Calculations on Sr substituting for La (next to 4 F and 3 N) in La2Y2N3F3 [Pm] (12.5% Sr) with GGA-PBEsol (remark: doubtful) yield a net spin magnetization integrated over the cell of 0.087 μ_B and a largest single-site spin moment (m_max) of 0.013 μ_B.

Calculations on the neutral point defect Cu(i) in MgCdSn2O6 [R3] (40-atom cell, chemical potentials of the pure elements) with GGA-PBE yield an E_form of 3.07 eV.

Calculations on the (100) surface of RuCoGeSi [P21] (9.3 Å film) with GGA-PBEsol yield a work function φ of 4.54 eV.

Calculations on Ga2SeS [P63mc] with PBE+D3(BJ) yield a theoretical band-gap energy of 1.20 eV.